## Zn substituting for Rh at the Σ5 (310)[001] symmetric tilt grain boundary in RhAl with the CsCl structure, substituting on the most compressed Rh site, one solute atom per 0.84 nm²
r²SCAN results
remark: not checked against measurements
segregation energy relative to a substitutional site in bulk RhAl (negative = favorable segregation): -0.28 eV